Computed values

Task: estimate the RPBE on rescaled r2SCAN geometries result for a free-standing 1.05 nm thick (100) film of IrAl (Pm-3m) (7 atomic layers, both faces Al-terminated).
Answer: N(EF) 0.467 states/(eV atom)

Task: estimate the PBE0-D3(BJ) result for the gas-phase reaction cyclo[C(O)CH2CHCHCHCHCHCH] → cyclo[C(O)CHCHCHCHCHCHCH] + H (remark: a species has a lower, rearranged form).
Answer: enthalpy of reaction at 298 K 343.7 kJ/mol and reaction entropy at 298 K and 1 bar 116 J/(mol K)

Task: estimate the rev-vdW-DF2//r2SCAN+rVV10 result for the reaction SnCl4 → SnCl3* + Cl* on p(2×2) asymmetric-dimer structure of clean Si(100) (1.18 nm² surface unit cell) (remark: not checked against measurements).
Answer: reaction energy from the separated reactants to the adsorbed products -3.23 eV

Task: estimate the rev-vdW-DF2 result for the transition state for diffusion of O into the Si-terminated tetragonal WSi2(112) surface (9.7 at./nm² of adsorbed O (8 per simulation cell), path linking the weakest-bound atom's most stable surface and subsurface (to 2.15 Å depth) sites, others as surface spectators) (remark: the layer reconstructs the surface, and other reconstructions may be lower).
Answer: lower of the two O vibrational frequencies perpendicular to the path (host atoms fixed) 403 1/cm and higher of the two O vibrational frequencies perpendicular to the path (host atoms fixed) 493 1/cm